Relaxed structures from a DFT study of interstitial O near the interface of amorphous HfO2 on amorphous InGaZn4O7

They can include metastable forms and reference structures, such as a clean host or a free molecule. Learned potentials proposed many of the starting structures, and made any amorphous part.

A periodic cell (Ga11Hf40In11O158Zn44, charge +2), relaxed in r2SCAN:
264
Lattice="11 0 0 0 11 0 0 0 26.5684" pbc="T T T"
O 5.038 2.073 0.034
O 4.393 8.604 0.128
O 10.947 7.089 0.545
O 2.948 6.471 0.683
In 1.431 2.478 0.88
O 6.756 8.978 0.918
O 9.729 9.458 0.868
Zn 0.163 10.749 1.056
Zn 7.417 7.174 1.156
O 6.24 5.636 1.391
O 1.285 4.451 1.483
Zn 2.879 8.356 1.483
O 1.871 9.948 1.483
O 5.149 10.938 1.538
In 8.03 10.47 1.593
Zn 5.984 1.659 1.829
O 10.863 1.534 2.046
Zn 4.435 6.019 1.982
Zn 3.305 0.043 2.193
Zn 10.22 7.909 2.195
O 7.863 1.38 2.391
O 2.646 1.857 2.489
O 5.397 3.298 2.532
Zn 5.534 9.131 2.537
O 8.912 4.116 2.693
Zn 6.945 4.393 2.743
Ga 9.338 2.363 2.824
O 8.467 7.274 2.804
O 4.244 7.792 2.892
Zn 1.486 5.17 3.224
O 3.473 5.409 3.612
O 0.139 6.515 3.646
O 7.054 9.931 3.578
Zn 1.016 1.835 3.745
In 3.753 3.225 3.757
O 10.288 9.184 3.911
O 4.01 10.571 4.023
In 9.07 5.721 4.144
Zn 5.809 0.177 4.446
O 1.738 3.53 4.45
O 10.005 1.885 4.546
Zn 8.25 8.723 4.506
O 7.116 4.883 4.647
Ga 3.622 7.024 4.644
O 2.211 8.354 4.571
Zn 10.181 10.942 4.743
Ga 0.426 7.961 4.773
O 5.074 2.059 5.006
O 1.296 0.295 5.1
Ga 2.756 10.024 5.186
Zn 6.406 3.359 5.508
O 8.298 7.201 5.68
O 5.076 7.383 5.716
Zn 1.075 4.701 5.928
O 10.078 4.972 5.872
Zn 9.593 3.081 6.138
Zn 6.548 6.149 6.119
O 8.9 10.373 6.091
O 2.421 6.107 6.244
O 6.026 10.85 6.412
Ga 1.201 1.365 6.645
O 0.116 7.938 6.578
O 7.798 2.421 6.738
Zn 4.697 1.333 6.764
Zn 5.377 8.978 6.763
Ga 7.721 0.506 6.941
O 0.494 3.015 6.936
O 5.357 4.493 6.876
O 3.319 9.486 6.893
In 9.482 6.585 7.34
O 2.876 1.133 7.385
Zn 10.23 9.571 7.374
Zn 3.728 5.306 7.487
Zn 2.01 7.68 7.551
O 0.085 0.331 7.69
O 7.627 5.543 7.969
In 6.59 3.671 8.432
O 6.364 8.352 8.361
O 5.241 2.031 8.508
Ga 2.683 10.475 8.46
Zn 0.656 3.898 8.732
O 10.699 5.58 8.737
O 9.419 8.4 8.749
O 7.726 0.283 8.751
O 3.499 6.916 8.84
O 1.459 9.12 8.82
O 2.621 4.164 8.88
Zn 3.329 2.375 9.204
Ga 0.24 0.942 9.433
Zn 4.642 8.372 9.456
Zn 5.767 0.548 9.61
In 6.741 6.479 9.613
O 4.208 10.267 9.593
O 2.049 0.8 9.814
O 10.674 2.612 9.812
In 7.73 9.358 9.797
O 5.351 4.91 10.027
In 10.963 8.956 10.31
Zn 8.283 1.373 10.418
O 7.373 3.135 10.409
In 3.293 5.527 10.443
O 10.116 10.889 10.382
Ga 10.29 5.933 10.468
O 8.436 6.139 10.877
O 6.046 8.016 10.868
O 4.072 2.115 11.046
O 0.558 7.121 11.064
O 6.915 10.996 11.087
Zn 5.581 3.37 11.361
In 3.32 0.002 11.504
O 8.948 8.878 11.501
Zn 8.421 4.287 11.633
O 10.42 4.567 11.724
Zn 10.77 2.642 11.768
O 1.589 9.809 11.917
O 2.29 4.601 12.069
O 3.709 6.898 12.102
Zn 2.065 7.967 12.168
Zn 9.422 10.642 12.237
O 9.085 1.612 12.285
Zn 2.745 2.683 12.395
Zn 8.293 7.4 12.541
Ga 5.161 7.964 12.576
O 4.708 9.768 12.59
Zn 6.397 10.79 12.928
O 1.018 1.839 12.97
Zn 0.569 5.455 13.063
O 5.141 4.022 13.161
O 6.539 7.035 13.418
O 3.676 0.949 13.455
O 8.179 4.118 13.558
Zn 3.493 5.149 13.591
Zn 1.044 10.884 13.678
O 6.531 1.624 13.767
Ga 8.263 2.285 13.845
O 1.378 7.128 13.768
O 9.537 6.676 13.875
O 10.209 9.991 13.874
Zn 6.481 5.097 13.967
Zn 10.732 8.136 14.302
O 7.152 9.59 14.273
O 2.957 3.217 14.383
O 10.935 4.282 14.633
Zn 4.073 10.268 14.57
Hf 4.809 2.255 14.673
O 4.503 8.23 14.707
O 2.178 9.744 14.872
Hf 1.135 2.706 14.979
O 9.303 1.536 15.167
Hf 9.277 5.267 15.327
O 3.106 5.771 15.418
Hf 2.561 7.726 15.404
Hf 8.731 10.339 15.354
Hf 6.506 7.849 15.513
O 0.962 0.875 15.608
O 7.257 5.902 15.609
O 4.751 0.681 15.986
O 5.109 3.771 16.029
O 0.624 7.969 16.137
O 8.456 8.355 16.104
O 8.193 3.772 16.224
O 7.517 0.472 16.527
O 10.221 10.021 16.626
O 1.843 3.322 16.807
Hf 1.29 10.278 16.854
O 5.354 6.554 17.002
O 5.859 9.095 16.998
Hf 3.389 4.652 17.101
O 9.803 6.026 17.121
Hf 8.729 2.07 17.191
O 2.88 8.767 17.18
Hf 6.591 4.718 17.358
Hf 10.074 8.034 17.443
Hf 5.826 0.059 17.64
O 1.928 0.688 18.086
O 10.243 3.514 18.054
Hf 4.451 7.92 18.17
O 10.13 1.035 18.303
O 7.228 2.846 18.3
O 2.952 6.22 18.319
Hf 0.9 2.304 18.503
O 4.875 4.259 18.491
O 0.31 9.379 18.628
O 7.671 5.825 18.751
O 8.738 8.64 18.92
O 7.467 0.25 18.99
O 4.713 9.868 18.958
O 5.076 1.481 19.197
O 2.294 3.779 19.24
Hf 9.559 5.096 19.177
O 0.263 6.821 19.326
Hf 9.333 10.588 19.55
O 5.594 7.385 19.819
Hf 4.169 3.221 20.073
Hf 1.827 5.655 20.077
Hf 7.178 1.964 20.249
Hf 7.631 7.622 20.249
Hf 1.038 8.743 20.35
O 8.618 3.608 20.366
O 0.595 1.983 20.513
Hf 4.333 10.952 20.545
O 2.717 7.554 20.64
O 2.372 10.282 20.554
O 10.918 4.649 20.737
O 8.935 1.098 20.848
O 8.942 6.361 20.961
O 10.851 10.323 21.038
O 5.901 3.394 21.086
O 3.3 1.651 21.163
O 3.583 5.014 21.174
O 8.321 9.496 21.287
O 6.139 0.512 21.42
Hf 9.971 2.714 21.558
Hf 4.662 7.346 21.652
Hf 1.546 0.691 21.795
O 4.698 9.413 21.88
O 10.934 7.953 22.04
O 6.691 7.941 22.126
O 1.385 5.902 22.311
Hf 10.209 5.869 22.465
Hf 6.617 9.996 22.639
O 7.873 2.533 22.743
O 5.739 5.853 22.66
Hf 9.882 9.824 22.834
Hf 6.499 4.022 22.943
O 10.829 1.13 22.958
O 1.754 3.25 23.018
O 1.581 9.702 22.996
Hf 2.97 4.697 23.131
O 10.306 3.907 23.196
O 3.542 7.212 23.36
Hf 1.522 7.686 23.426
O 4.596 3.415 23.532
O 8.261 5.42 23.505
O 8.274 10.844 23.569
O 2.381 0.949 23.738
O 8.849 8.201 23.749
Hf 7.101 7.081 24.06
O 5.715 0.666 24.245
Hf 0.518 2.455 24.489
O 10.97 6.689 24.466
O 6.105 8.936 24.472
Hf 7.742 1.448 24.648
Hf 3.982 1.807 24.716
O 10.745 9.643 24.739
Zn 9.118 4.099 24.857
O 2.49 5.586 24.907
O 7.101 3.531 25.047
Hf 1.802 10.385 24.982
O 9.51 2.124 25.143
O 5.609 6.206 25.251
O 2.121 8.373 25.261
Hf 3.865 7.143 25.49
O 2.369 2.773 25.626
Hf 9.852 8.052 25.633
O 10.988 4.084 25.734
O 3.641 10.933 25.68
O 8.164 6.992 25.918
O 0.772 0.842 26.027
Hf 5.548 10.171 26.045
O 4.746 3.344 26.221
O 7.282 0.371 26.341
Zn 6.24 4.696 26.298
Hf 1.091 5.613 26.42

A periodic cell (Ga11Hf40In11O158Zn44, charge +2), relaxed in r2SCAN:
264
Lattice="11 0 0 0 11 0 0 0 26.5684" pbc="T T T"
O 4.392 8.602 0.135
O 3.913 2.224 0.264
O 2.921 6.488 0.629
O 10.928 7.116 0.565
In 1.583 2.559 0.764
O 9.737 9.524 0.914
O 6.734 9.009 0.954
Zn 0.159 10.861 1.038
Zn 7.363 7.168 1.174
Zn 6.152 1.696 1.433
O 1.357 4.482 1.388
O 6.195 5.605 1.392
Zn 2.833 8.386 1.433
O 1.854 9.998 1.441
O 5.135 10.99 1.509
In 8.029 10.478 1.651
Zn 4.406 6.082 1.941
O 10.896 1.636 1.961
Zn 3.302 0.095 2.144
Zn 10.207 7.951 2.205
O 7.891 1.389 2.431
O 2.591 1.865 2.507
O 5.485 3.149 2.487
Zn 5.471 9.202 2.581
O 8.906 4.143 2.667
Zn 6.934 4.35 2.728
Ga 9.371 2.392 2.768
O 8.451 7.297 2.8
O 4.199 7.822 2.865
Zn 1.501 5.169 3.161
O 3.51 5.401 3.571
O 0.153 6.516 3.624
O 7.036 9.951 3.595
Zn 0.999 1.885 3.708
In 3.788 3.212 3.672
O 10.285 9.185 3.924
O 4.038 10.564 3.975
In 9.066 5.735 4.119
Zn 5.821 0.28 4.397
O 1.755 3.573 4.405
O 10.034 1.901 4.507
Zn 8.24 8.748 4.527
O 7.106 4.886 4.619
Ga 3.623 7.022 4.624
O 2.215 8.365 4.57
Zn 10.202 10.958 4.73
Ga 0.435 7.957 4.763
O 5.053 2.093 5.01
O 1.317 0.31 5.082
Ga 2.776 10.039 5.152
Zn 6.411 3.366 5.507
O 8.287 7.201 5.675
O 5.089 7.402 5.679
O 10.08 4.983 5.846
Zn 1.086 4.714 5.881
Zn 9.609 3.088 6.104
Zn 6.545 6.155 6.1
O 8.913 10.384 6.078
O 2.442 6.119 6.218
O 6.034 10.876 6.38
Ga 1.216 1.374 6.625
O 0.12 7.934 6.569
O 7.813 2.432 6.719
Zn 5.392 9 6.728
Zn 4.701 1.338 6.761
Ga 7.727 0.515 6.926
O 0.51 3.028 6.907
O 5.381 4.524 6.876
O 3.338 9.513 6.87
In 9.491 6.585 7.326
O 2.882 1.153 7.389
Zn 10.245 9.579 7.361
Zn 3.732 5.311 7.478
Zn 2.025 7.691 7.531
O 0.096 0.344 7.677
O 7.647 5.546 7.968
O 6.373 8.365 8.338
In 6.607 3.679 8.432
Ga 2.698 10.486 8.446
O 5.252 2.045 8.503
O 7.73 0.292 8.739
Zn 0.672 3.904 8.705
O 10.711 5.583 8.722
O 9.429 8.413 8.74
O 3.508 6.923 8.828
O 1.471 9.131 8.799
O 2.637 4.174 8.874
Zn 3.337 2.382 9.203
Ga 0.254 0.95 9.421
Zn 4.655 8.382 9.43
Zn 5.779 0.557 9.602
In 6.754 6.49 9.6
O 4.22 10.276 9.586
O 2.061 0.803 9.812
O 10.697 2.623 9.802
In 7.742 9.368 9.789
O 5.368 4.92 10.03
In 10.975 8.967 10.295
Zn 8.296 1.372 10.422
O 7.384 3.135 10.41
In 3.309 5.539 10.441
O 10.129 10.904 10.381
Ga 10.305 5.934 10.454
O 6.062 8.03 10.85
O 8.451 6.146 10.865
O 4.083 2.122 11.049
O 0.569 7.13 11.045
O 6.926 0.003 11.084
Zn 5.591 3.38 11.368
In 3.334 0.006 11.502
O 8.966 8.892 11.499
Zn 8.432 4.293 11.625
O 10.431 4.57 11.713
Zn 10.777 2.643 11.76
O 1.6 9.812 11.912
O 2.305 4.613 12.069
O 3.724 6.916 12.093
Zn 2.071 7.968 12.154
Zn 9.448 10.645 12.25
O 9.095 1.613 12.292
Zn 2.751 2.689 12.387
Zn 8.313 7.405 12.525
Ga 5.181 7.975 12.56
O 4.735 9.782 12.588
Zn 6.422 10.803 12.934
O 1.026 1.832 12.964
Zn 0.574 5.456 13.057
O 5.149 4.037 13.172
O 6.562 7.061 13.41
O 3.681 0.945 13.466
O 8.181 4.12 13.548
Zn 3.487 5.139 13.62
Zn 1.059 10.885 13.679
O 6.531 1.636 13.774
O 1.388 7.129 13.755
Ga 8.267 2.286 13.851
O 9.548 6.67 13.859
O 10.223 9.994 13.9
Zn 6.489 5.122 13.953
Zn 10.734 8.129 14.306
O 7.179 9.614 14.298
O 2.961 3.216 14.361
O 10.933 4.271 14.618
Zn 4.094 10.278 14.567
Hf 4.812 2.272 14.692
O 4.528 8.245 14.705
O 2.193 9.759 14.868
Hf 1.138 2.701 14.969
O 9.3 1.534 15.178
Hf 9.27 5.256 15.303
Hf 2.586 7.732 15.378
Hf 8.758 10.338 15.394
O 3.098 5.776 15.453
Hf 6.54 7.87 15.519
O 0.96 0.886 15.642
O 7.257 5.912 15.602
O 4.766 0.685 15.993
O 5.087 3.775 16.06
O 0.637 7.976 16.122
O 8.494 8.351 16.118
O 8.17 3.767 16.208
O 7.533 0.467 16.562
O 10.25 10.006 16.69
O 1.854 3.334 16.782
Hf 1.329 10.259 16.864
O 5.357 6.556 17.006
O 5.895 9.099 17.021
O 9.806 5.997 17.092
O 2.917 8.754 17.148
Hf 8.716 2.09 17.205
Hf 3.376 4.688 17.171
Hf 6.588 4.732 17.364
Hf 10.138 7.985 17.493
Hf 5.826 0.074 17.663
O 1.975 0.664 18.094
O 10.224 3.482 18.065
Hf 4.476 7.926 18.171
O 10.141 0.997 18.266
O 7.244 2.882 18.333
Hf 0.924 2.281 18.445
O 2.973 6.259 18.419
O 4.884 4.292 18.519
O 0.45 9.278 18.624
O 7.681 5.858 18.741
O 8.786 8.648 18.945
O 7.456 0.278 19.029
O 4.69 9.887 18.958
O 5.09 1.495 19.206
O 2.292 3.8 19.184
Hf 9.569 5.117 19.174
O 0.192 6.711 19.261
Hf 9.304 10.61 19.579
O 5.579 7.41 19.849
Hf 4.155 3.235 20.093
Hf 1.784 5.612 20.154
Hf 7.181 2.01 20.307
Hf 7.629 7.64 20.258
O 0.575 1.935 20.416
O 8.633 3.639 20.409
Hf 1.061 8.784 20.423
Hf 4.346 10.98 20.559
O 10.915 4.633 20.745
O 2.391 10.288 20.65
O 8.958 1.154 20.845
O 2.639 7.488 20.828
O 8.918 6.362 20.966
O 10.829 10.32 21.029
O 3.3 1.671 21.14
O 5.88 3.441 21.101
O 3.439 4.821 21.314
O 8.313 9.534 21.301
O 6.141 0.546 21.451
Hf 10.052 2.761 21.531
Hf 4.663 7.375 21.711
Hf 1.53 0.761 21.818
O 4.75 9.436 21.857
O 10.946 7.877 22.026
O 6.719 7.943 22.153
O 1.329 5.769 22.4
Hf 10.121 5.902 22.523
Hf 6.643 10.005 22.642
O 1.427 2.958 22.68
O 5.694 5.887 22.691
O 7.751 2.521 22.756
Hf 9.927 9.857 22.884
O 10.757 1.045 22.978
Hf 6.41 4.044 22.989
O 1.381 9.653 23.028
O 10.187 3.912 23.23
Hf 2.691 4.349 23.23
O 3.616 7.514 23.428
Hf 1.567 7.588 23.414
O 8.226 5.472 23.523
O 4.535 3.376 23.588
O 8.269 10.851 23.615
O 2.479 0.825 23.678
O 8.888 8.212 23.761
Hf 7.101 7.106 24.101
O 5.698 0.648 24.3
Hf 0.34 2.46 24.469
O 10.936 6.72 24.497
O 6.14 8.954 24.495
Hf 7.695 1.496 24.622
Hf 3.953 1.719 24.769
O 2.422 5.741 24.761
Zn 9.043 4.164 24.947
O 10.664 9.795 24.872
O 7.084 3.578 25.049
Hf 1.757 10.352 24.965
O 2.278 3.108 25.094
O 9.452 2.099 25.212
O 5.598 6.187 25.283
O 2.027 8.367 25.294
Hf 3.876 7.174 25.461
O 10.904 4.147 25.731
Hf 9.851 8.114 25.664
O 3.631 10.853 25.678
O 0.928 0.992 26.017
O 8.148 7.087 25.955
Hf 5.542 10.165 26.058
Zn 6.067 4.605 26.32
Hf 1.056 5.684 26.34
O 5.165 2.729 26.357
O 7.169 0.537 26.458

A periodic cell (Ga11Hf40In11O158Zn44, charge +2), relaxed in r2SCAN:
264
Lattice="11 0 0 0 11 0 0 0 26.5684" pbc="T T T"
Zn 10.148 0.458 0.078
O 4.293 8.64 0.215
O 10.917 7.131 0.536
O 3.032 6.329 0.653
O 9.606 9.659 0.728
In 1.447 2.49 0.835
O 6.679 8.937 0.996
Zn 7.387 7.109 1.149
O 6.244 5.534 1.302
Zn 5.889 1.877 1.45
O 1.261 4.459 1.472
O 5.218 0.017 1.56
Zn 3.065 8.069 1.629
In 7.88 10.505 1.673
O 10.706 1.685 1.828
O 1.42 9.017 1.89
O 1.641 10.341 1.88
Zn 4.474 5.76 2.041
Zn 10.249 8.156 2.138
Zn 3.447 0.123 2.22
O 7.713 1.493 2.33
O 2.586 1.829 2.48
O 5.257 3.372 2.53
Ga 9.25 2.415 2.728
O 8.855 4.178 2.669
Zn 6.899 4.357 2.733
O 8.51 7.362 2.747
Zn 5.565 9.052 2.662
O 4.374 7.62 2.983
Zn 1.421 5.13 3.227
Zn 0.893 1.797 3.619
O 7.057 9.958 3.638
O 3.396 5.357 3.659
O 0.131 6.489 3.673
In 3.668 3.181 3.802
O 10.283 9.181 3.95
O 4.048 10.467 3.99
In 9.051 5.775 4.089
Zn 5.813 0.254 4.411
O 9.962 1.869 4.443
O 1.65 3.463 4.434
O 7.085 4.896 4.628
O 2.229 8.318 4.577
Zn 8.283 8.758 4.551
Ga 3.6 6.938 4.72
Zn 10.178 10.949 4.724
Ga 0.433 7.934 4.768
O 5.039 2.045 5.003
O 1.31 0.297 5.061
Ga 2.751 10.005 5.17
Zn 6.381 3.362 5.489
O 8.28 7.201 5.671
O 10.034 4.966 5.84
O 5.044 7.342 5.793
Zn 1.027 4.687 5.901
Zn 9.568 3.071 6.067
Zn 6.547 6.135 6.127
O 8.908 10.374 6.091
O 2.402 6.07 6.257
O 6.02 10.847 6.392
Ga 1.206 1.371 6.605
O 0.118 7.92 6.576
O 7.782 2.409 6.698
Zn 4.698 1.314 6.778
Zn 5.372 8.98 6.763
Ga 7.712 0.499 6.931
O 0.454 3 6.914
O 5.34 4.461 6.875
O 3.32 9.508 6.88
In 9.473 6.569 7.324
O 2.868 1.151 7.378
Zn 10.243 9.561 7.371
Zn 3.72 5.284 7.508
Zn 1.986 7.651 7.574
O 0.114 0.316 7.667
O 7.61 5.539 7.959
In 6.583 3.661 8.43
O 6.362 8.355 8.364
Ga 2.673 10.478 8.449
O 5.237 2.02 8.517
O 7.722 0.283 8.743
Zn 0.64 3.883 8.71
O 10.694 5.573 8.724
O 9.42 8.392 8.741
O 3.486 6.907 8.843
O 1.459 9.113 8.817
O 2.605 4.154 8.887
Zn 3.32 2.368 9.208
Ga 0.236 0.934 9.411
Zn 4.637 8.366 9.454
Zn 5.766 0.535 9.613
In 6.738 6.474 9.615
O 4.2 10.261 9.587
O 2.044 0.793 9.809
O 10.666 2.6 9.802
In 7.738 9.354 9.793
O 5.343 4.905 10.021
In 10.964 8.947 10.31
Zn 8.286 1.369 10.418
O 7.371 3.131 10.406
O 10.116 10.882 10.368
In 3.284 5.522 10.452
Ga 10.293 5.924 10.46
O 8.439 6.133 10.87
O 6.042 8.01 10.867
O 4.068 2.11 11.051
O 0.566 7.11 11.056
O 6.92 10.988 11.085
Zn 5.579 3.367 11.363
O 8.956 8.873 11.499
In 3.32 10.994 11.503
Zn 8.424 4.28 11.633
O 10.423 4.558 11.716
Zn 10.775 2.632 11.76
O 1.589 9.802 11.919
O 2.29 4.596 12.078
O 3.711 6.896 12.106
Zn 2.064 7.96 12.177
Zn 9.436 10.636 12.238
O 9.089 1.604 12.285
Zn 2.746 2.676 12.402
Zn 8.303 7.394 12.542
Ga 5.167 7.959 12.58
O 4.718 9.767 12.59
Zn 6.41 10.787 12.932
O 1.018 1.833 12.97
Zn 0.561 5.451 13.068
O 5.144 4.021 13.164
O 6.549 7.037 13.421
O 3.676 0.937 13.46
O 8.183 4.112 13.557
Zn 3.492 5.141 13.601
Zn 1.053 10.877 13.687
O 6.538 1.622 13.769
O 1.383 7.121 13.778
Ga 8.273 2.28 13.85
O 9.55 6.667 13.87
O 10.216 9.984 13.881
Zn 6.487 5.096 13.967
Zn 10.738 8.13 14.316
O 7.164 9.594 14.283
O 2.958 3.205 14.384
O 10.936 4.273 14.635
Zn 4.084 10.263 14.57
Hf 4.816 2.253 14.68
O 4.515 8.23 14.709
O 2.191 9.733 14.873
Hf 1.135 2.695 14.984
O 9.318 1.533 15.171
Hf 9.283 5.264 15.332
O 3.114 5.765 15.426
Hf 2.573 7.721 15.414
Hf 8.745 10.335 15.366
Hf 6.519 7.849 15.525
O 0.977 0.859 15.604
O 7.264 5.898 15.61
O 4.763 0.675 15.988
O 5.106 3.763 16.036
O 0.636 7.974 16.149
O 8.475 8.348 16.107
O 8.202 3.765 16.225
O 7.531 0.474 16.533
O 10.232 10.017 16.651
O 1.842 3.32 16.809
Hf 1.307 10.275 16.868
O 5.367 6.563 17.008
O 5.875 9.099 17.008
Hf 3.391 4.648 17.115
O 9.819 6.021 17.122
Hf 8.735 2.072 17.203
O 2.9 8.772 17.182
Hf 6.604 4.719 17.367
Hf 10.092 8.024 17.466
Hf 5.84 0.063 17.648
O 1.938 0.694 18.089
O 10.243 3.511 18.084
Hf 4.464 7.922 18.186
O 10.151 1.032 18.298
O 7.244 2.85 18.317
O 2.966 6.227 18.322
Hf 0.911 2.31 18.517
O 4.886 4.266 18.497
O 7.681 5.806 18.739
O 0.333 9.367 18.653
O 8.746 8.649 18.922
O 7.482 0.257 18.999
O 4.721 9.879 18.962
O 5.101 1.491 19.208
O 2.304 3.797 19.239
Hf 9.554 5.108 19.194
O 0.259 6.803 19.331
Hf 9.348 10.591 19.553
O 5.627 7.418 19.835
Hf 4.185 3.237 20.087
Hf 1.834 5.667 20.089
Hf 7.186 1.968 20.274
Hf 7.647 7.688 20.303
O 8.608 3.629 20.398
Hf 1.057 8.764 20.39
O 0.603 2 20.523
Hf 4.343 10.968 20.546
O 2.739 7.566 20.621
O 2.381 10.304 20.551
O 8.958 1.11 20.841
O 10.907 4.65 20.777
O 8.954 6.392 20.951
O 3.307 1.67 21.143
O 5.899 3.385 21.127
O 10.859 10.343 21.055
O 3.594 5.022 21.187
O 8.333 9.506 21.289
O 6.149 0.507 21.437
Hf 9.973 2.726 21.577
Hf 4.673 7.375 21.662
Hf 1.57 0.713 21.803
O 4.677 9.439 21.901
O 10.924 7.966 22.071
O 6.683 7.988 22.182
O 1.399 5.928 22.306
Hf 10.211 5.881 22.46
O 5.744 5.869 22.645
O 7.893 2.518 22.735
Hf 6.554 10.037 22.729
Hf 9.85 9.86 22.834
O 10.86 1.176 22.973
O 1.797 3.311 22.988
Hf 6.565 4.064 22.955
O 1.615 9.69 22.976
Hf 3.026 4.747 23.153
O 10.285 3.889 23.254
O 3.557 7.217 23.361
O 8.278 5.493 23.452
Hf 1.518 7.674 23.468
O 8.255 10.89 23.555
O 2.439 0.985 23.717
O 4.664 3.492 23.656
O 8.796 8.293 23.801
Hf 7.082 7.076 24.101
O 5.719 0.578 24.258
Hf 0.598 2.531 24.44
O 10.924 6.731 24.47
O 5.968 8.861 24.55
Hf 7.706 1.489 24.666
O 10.757 9.73 24.741
Hf 4.058 1.895 24.853
Zn 9.137 4.188 24.929
O 2.406 5.716 24.863
Hf 1.848 10.432 24.915
O 7.254 3.579 24.996
O 9.536 1.856 25.338
O 5.574 6.108 25.259
O 2.153 8.434 25.273
Hf 3.895 7.165 25.497
O 2.416 2.936 25.59
Hf 9.816 8.13 25.647
O 10.948 4.089 25.74
O 3.632 0.041 25.808
O 8.154 7.03 25.922
O 0.899 0.915 25.961
Hf 5.522 10.169 26.098
O 7.272 0.327 26.331
Zn 5.954 4.413 26.256
O 5.17 2.6 26.356
Hf 1.062 5.636 26.427
